Calculated properties

Calculations on Lu(SeO₃)F [P2₁/m] with r2SCAN meta-GGA yield a highest Γ-point phonon frequency without LO–TO splitting of 870 cm⁻¹, a position of the strongest Raman peak between 120 and 400 cm⁻¹ of 266 cm⁻¹, a scattering efficiency S of the strongest band at Raman shifts from 120 to 400 cm⁻¹ of 25.0 10⁻⁹ per cm and steradian, a Raman efficiency summed over all non-longitudinal modes between 120 and 400 cm⁻¹ of 73.7 10⁻⁹ per cm and steradian and an area of the strongest Raman peak at 120–400 cm⁻¹ normalized to the total area above 50 cm⁻¹ (LO phonons omitted) of 6 %.
With r2SCAN+rVV10, we obtain for CsBeBr3 [P63/mmc] a highest Γ-point phonon frequency without LO–TO splitting of 643 cm⁻¹, a position of the strongest Raman peak between 120 and 400 cm⁻¹ of 207 cm⁻¹, a scattering efficiency S of the strongest band at Raman shifts from 120 to 400 cm⁻¹ of 86.4 10⁻⁹ per cm and steradian, a Raman efficiency summed over all non-longitudinal modes between 120 and 400 cm⁻¹ of 86.4 10⁻⁹ per cm and steradian and an integrated intensity of the strongest Raman peak between 120 and 400 cm⁻¹ relative to the whole spectrum of 64 %.
With r2SCAN meta-GGA, we obtain for RbOs2P2 [I4/mmm] a highest Γ-point phonon frequency without LO–TO splitting of 353 cm⁻¹, a lowest optic-mode frequency ω_opt,min of 69 cm⁻¹ and an in-phase vibration frequency of Rb and its periodic replicas of 73 cm⁻¹.
Calculations on K₃PdC₂ [P3̄1m] with r2SCAN meta-GGA yield a highest Γ-point phonon frequency without LO–TO splitting of 1836 cm⁻¹, a lowest optic-mode frequency ω_opt,min of 33 cm⁻¹ and an RMS phonon frequency of 482 cm⁻¹.
Calculations on NaMgNbO4 [P3] with r2SCAN meta-GGA yield a highest Γ-point phonon frequency without LO–TO splitting of 905 cm⁻¹, a scattering efficiency S of the strongest band at Raman shifts from 120 to 400 cm⁻¹ of 189.5 10⁻⁹ per cm and steradian, a Raman efficiency summed over all non-longitudinal modes between 120 and 400 cm⁻¹ of 1117.8 10⁻⁹ per cm and steradian and an integrated intensity of the strongest Raman peak between 120 and 400 cm⁻¹ relative to the whole spectrum of 9 %.
Calculations on Na₂CaOsH₆ [R3̄] with r2SCAN meta-GGA yield a highest Γ-point phonon frequency without LO–TO splitting of 2112 cm⁻¹.
With r2SCAN meta-GGA, we obtain for LaAgO₂ [R3̄m] a highest Γ-point phonon frequency without LO–TO splitting of 575 cm⁻¹, a position of the strongest Raman peak between 120 and 400 cm⁻¹ of 302 cm⁻¹, a scattering efficiency S of the strongest band at Raman shifts from 120 to 400 cm⁻¹ of 462.1 10⁻⁹ per cm and steradian, a Raman efficiency summed over all non-longitudinal modes between 120 and 400 cm⁻¹ of 462.1 10⁻⁹ per cm and steradian and an integrated intensity of the strongest Raman peak between 120 and 400 cm⁻¹ relative to the whole spectrum of 96 %.
With r2SCAN meta-GGA, we obtain for Ta₃WH₄ [P2/m] a highest Γ-point phonon frequency without LO–TO splitting of 1520 cm⁻¹, a lowest optic-mode frequency ω_opt,min of 93 cm⁻¹ and an in-phase vibration frequency of H and its periodic replicas of 1349 cm⁻¹.
With r2SCAN meta-GGA, we obtain for matlockite-type CaBrF a highest Γ-point phonon frequency without LO–TO splitting of 358 cm⁻¹, a position of the strongest Raman peak between 120 and 400 cm⁻¹ of 251 cm⁻¹, a scattering efficiency S of the strongest band at Raman shifts from 120 to 400 cm⁻¹ of 18.8 10⁻⁹ per cm and steradian, a Raman efficiency summed over all non-longitudinal modes between 120 and 400 cm⁻¹ of 30.5 10⁻⁹ per cm and steradian and an integrated intensity of the strongest Raman peak between 120 and 400 cm⁻¹ relative to the whole spectrum of 18 %.
With r2SCAN meta-GGA, we obtain for CsSbO₂ [C2/c] a highest Γ-point phonon frequency without LO–TO splitting of 626 cm⁻¹, a position of the strongest Raman peak between 120 and 400 cm⁻¹ of 223 cm⁻¹, a scattering efficiency S of the strongest band at Raman shifts from 120 to 400 cm⁻¹ of 82.7 10⁻⁹ per cm and steradian, a Raman efficiency summed over all non-longitudinal modes between 120 and 400 cm⁻¹ of 155.9 10⁻⁹ per cm and steradian and an integrated intensity of the strongest Raman peak between 120 and 400 cm⁻¹ relative to the whole spectrum of 22 %.
Calculations on Cs₂KInCl₆ [C2/m] with r2SCAN meta-GGA yield a highest Γ-point phonon frequency without LO–TO splitting of 287 cm⁻¹, a position of the strongest Raman peak between 120 and 400 cm⁻¹ of 287 cm⁻¹, a scattering efficiency S of the strongest band at Raman shifts from 120 to 400 cm⁻¹ of 80.7 10⁻⁹ per cm and steradian, a Raman efficiency summed over all non-longitudinal modes between 120 and 400 cm⁻¹ of 149.3 10⁻⁹ per cm and steradian and an integrated intensity of the strongest Raman peak between 120 and 400 cm⁻¹ relative to the whole spectrum of 54 %.
Calculations on RaHBr [Pnma] with r2SCAN meta-GGA yield a highest Γ-point phonon frequency without LO–TO splitting of 766 cm⁻¹, a frequency ω of the phonon with the highest infrared intensity of 679 cm⁻¹, a relative contribution of the strongest band to the total infrared intensity of 35 %, an integrated intensity of the strongest infrared band of 1330 km/mol per formula unit and a volume-normalised total infrared band strength of 46.79 km/mol per Å³.
Calculations on SrZn₅ [P6/mmm] with r2SCAN meta-GGA yield a highest Γ-point phonon frequency without LO–TO splitting of 214 cm⁻¹, a lowest optic-mode frequency ω_opt,min of 94 cm⁻¹ and an in-phase vibration frequency of Sr and its periodic replicas of 125 cm⁻¹.
Calculations on ordered Rb₀.₅K₀.₅GeCl₃ [P2₁/m] with r2SCAN+rVV10 yield a highest Γ-point phonon frequency without LO–TO splitting of 332 cm⁻¹, a position of the strongest Raman peak between 120 and 400 cm⁻¹ of 248 cm⁻¹, a scattering efficiency S of the strongest band at Raman shifts from 120 to 400 cm⁻¹ of 539.6 10⁻⁹ per cm and steradian, a Raman efficiency summed over all non-longitudinal modes between 120 and 400 cm⁻¹ of 979.7 10⁻⁹ per cm and steradian and an integrated intensity of the strongest Raman peak between 120 and 400 cm⁻¹ relative to the whole spectrum of 50 %.
With r2SCAN meta-GGA, we obtain for K₂NaGaH₆ [Fm3̄m] a highest Γ-point phonon frequency without LO–TO splitting of 1551 cm⁻¹, a frequency ω of the phonon with the highest infrared intensity of 650 cm⁻¹, a relative contribution of the strongest band to the total infrared intensity of 73 %, an integrated intensity of the strongest infrared band of 12223 km/mol per formula unit and a volume-normalised total infrared band strength of 128.07 km/mol per Å³.
With r2SCAN+rVV10, we obtain for BaCd₂Pb₂ [I4/mmm] a highest Γ-point phonon frequency without LO–TO splitting of 114 cm⁻¹ and a lowest optic-mode frequency ω_opt,min of -34 cm⁻¹.
Calculations on LuRhIn₅ [P4/mmm] with r2SCAN meta-GGA yield a highest Γ-point phonon frequency without LO–TO splitting of 191 cm⁻¹, a lowest optic-mode frequency ω_opt,min of 74 cm⁻¹ and an in-phase vibration frequency of Lu and its periodic replicas of 92 cm⁻¹.
Calculations on LaScSe3 [Cmcm] with r2SCAN+D4 yield a highest Γ-point phonon frequency without LO–TO splitting of 276 cm⁻¹, a wavenumber of the most intense Raman band of 164 cm⁻¹ and an area of the most intense Raman band as a percentage of the total spectral area of 61 %.
In experiments on LaB6 (Pm-3m), the highest zone-centre phonon is 1258 cm⁻¹ (A1g, highest Raman-active mode, Raman scattering). With r2SCAN meta-GGA, we obtain for LaB₆ [Pm3̄m] a highest Γ-point phonon frequency without LO–TO splitting of 1256 cm⁻¹, a lowest optic-mode frequency ω_opt,min of 191 cm⁻¹ and an in-phase vibration frequency of La and its periodic replicas of 108 cm⁻¹.
With r2SCAN meta-GGA, we obtain for CaP3 [P-1] a highest Γ-point phonon frequency without LO–TO splitting of 462 cm⁻¹, a lowest optic-mode frequency ω_opt,min of 88 cm⁻¹ and an in-phase vibration frequency of Ca and its periodic replicas of 171 cm⁻¹.
Calculations on RbIn4Bi3 [P4/mmm] with r2SCAN+rVV10 yield a highest Γ-point phonon frequency without LO–TO splitting of 120 cm⁻¹, a lowest optic-mode frequency ω_opt,min of 25 cm⁻¹ and an in-phase vibration frequency of Rb and its periodic replicas of 69 cm⁻¹.
Calculations on KSn₂Cl₅ [I4/mcm] with r2SCAN+rVV10 yield a highest Γ-point phonon frequency without LO–TO splitting of 254 cm⁻¹, a scattering efficiency S of the strongest band at Raman shifts from 120 to 400 cm⁻¹ of 580.4 10⁻⁹ per cm and steradian, a Raman efficiency summed over all non-longitudinal modes between 120 and 400 cm⁻¹ of 1167.2 10⁻⁹ per cm and steradian and an integrated intensity of the strongest Raman peak between 120 and 400 cm⁻¹ relative to the whole spectrum of 36 %.
With r2SCAN meta-GGA, we obtain for TiVH2 [P2/m] a highest Γ-point phonon frequency without LO–TO splitting of 1548 cm⁻¹, a lowest optic-mode frequency ω_opt,min of 195 cm⁻¹ and an in-phase vibration frequency of H and its periodic replicas of 1348 cm⁻¹.
With r2SCAN meta-GGA, we obtain for ThSnC₃ [P3̄m1] a highest Γ-point phonon frequency without LO–TO splitting of 1546 cm⁻¹, a lowest optic-mode frequency ω_opt,min of 64 cm⁻¹ and an RMS phonon frequency of 751 cm⁻¹.